GGA-PBEsol gives an ultrathin sheet of NiClI (both in-plane lattice constants changed by +1%) a largest spin moment on one atom of 1.334 μB, an energy relative to the unstrained cell of 0.840 meV/atom and a mean in-plane stress, positive in tension of 0.532 N/m. r²SCAN gives VNi$_4$ZnO$_8$ (F$\bar{4}$3m, cubic) a largest spin moment on one atom of 1.470 μB. GGA-PBE gives Ta4Rh3Co9 (P-6m2) a largest spin moment on one atom of 0.000 μB. PBEsol+U gives ZnCr2O4 (Fd-3m) (spins alternating (001) planes) a largest spin moment on one atom of 2.678 μB. GGA-PBE gives Gd3AlC (Pm-3m) (+1% biaxial strain in the (001) plane, other dimensions held) a largest spin moment on one atom of 6.821 μB, an energy relative to the unstrained cell of 2.343 meV/atom and a mean in-plane stress, positive in tension of 1.687 GPa. r²SCAN predicts that Mn$_2$VPb$_2$O$_8$ (P2$_1$/m, monoclinic) has a largest spin moment on one atom of 4.400 μB. r²SCAN predicts that BeNiO2 (P3m1) has a largest spin moment on one atom of 1.552 μB. GGA-PBE predicts that MnAs$_2$O$_6$ (P$\bar{3}$1m, trigonal) (uniaxial [11$\bar{2}$0] strain of -1.6%) has a largest spin moment on one atom of 4.519 μB, an energy relative to the unstrained cell of 2.293 meV/atom and a uniaxial stress, positive in tension of -4.038 GPa.